DFT results

* amorphous In-Ga-Zn-O (In:Ga:Zn = 1:1:2), Ga atom (bonded to 4 O at 1.82 to 1.85 Å), undefected host, quenched structure no. 8: LAK on r²SCAN geometries (remark: such values missed their lab check; a learned potential made the glass) ⁷¹Ga quadrupole coupling constant (C_Q) -8.7 MHz